DFT results

According to r2SCAN+rVV10, atomic N on unsupported 1L MoSe2 (adsorbate loading of 0.66 per nm²) (remark: at best metastable, as a reacted form is lower in r2SCAN+rVV10) has a shortest adsorbate–surface N–Mo distance of 2.01 Å.